Simulation summary

formula; space group; theory; nearest neighbours (Co–Sn) [Å]; nearest neighbours (Sn–Sn) [Å]; nearest neighbours (La–Sn) [Å]
orthorhombic La2CoSn4; Amm2; r2SCAN; 2.54; 2.93; 3.35